Simulation summary

The band of the O-H stretch of weakly hydrogen-bonded OH bonded to Si (one mode per cell) at the reacting site before the step O-MoCl4* + H2S → O-MoCl3(SH)* + HCl (earlier: MoCl5 binds at O-H and loses Cl as HCl) on α-cristobalite SiO2(101) with 4.9 single silanols per nm² (1.6 nm² cell) was studied in rev-vdW-DF2 (remark: not checked against measurements), where its integrated IR absorption intensity per cell, polarised along the surface normal equals 19 km/mol.